{"formula": "low-density a-InGaZnO4 (ρ = 5.24 g/cm³)", "case": "In atom (neighbours O at 2.06, 2.06, 2.21, 2.23 and 2.23 Å; nearest metal Zn at 3.14 Å; 5.02 Å from the defect) at an O vacancy (charge +1; the missing O was bonded to 2 Ga and 1 Zn; nearest metals Ga at 1.6 Å, Ga at 1.8 Å, Zn at 2.0 Å, Zn at 3.1 Å and Ga at 3.7 Å)", "xc": "HSE06 on r2SCAN geometries", "remark": "a learned potential made the glass; this form is never the stable one in HSE06", "s contribution to the local spin moment in the PAW sphere [electrons]": 0.001, "p-electron spin moment of the atom within its PAW sphere [electrons]": 0.001, "local d spin magnetization in the PAW sphere [electrons]": 0.001}